Computed values

| crystal | theory | remark | conduction-band offset (second layer minus the first layer) [eV] |
|---|---|---|---|
| BaTiO3–KNbO3 heterointerface, strained to SrTiO3 (001) | a dielectric-dependent hybrid+SOC | this method failed a lab check: barrier for electrons | -0.449 |
| In0.1875Al0.8125As0.5P0.5–GaAs heterointerface, strained to GaAs (001) | HSE06+SOC | - | -0.086 |